Simulation summary

unimolecular rate theory on CCSD(T)//PBE0-D3(BJ) run on gaseous RhCl3, 10 Pa diluted in 100 Pa N₂ (remark: the same calculation in ωB97M-V missed its lab check on main-group rates; the vapour is mostly oligomers, which may decompose faster; faster routes may be missing; the fastest channel needs a change of spin, so may be far slower; a ground state's spin is unsure; the program warned about an electronic state) finished: log10 of an upper bound on the total one-step unimolecular decomposition rate by way of monomers in s⁻¹ (100 °C) = -21.9, log10 of an upper bound on the total one-step unimolecular decomposition rate by way of monomers in s⁻¹ (200 °C) = -13.5, log10 of an upper bound on the total one-step unimolecular decomposition rate by way of monomers in s⁻¹ (300 °C) = -8.1, log10 of an upper bound on the total one-step unimolecular decomposition rate by way of monomers in s⁻¹ (400 °C) = -4.4, temperature at which an upper bound on the total one-step unimolecular decomposition rate by way of monomers reaches 0.01 s⁻¹ = 495 °C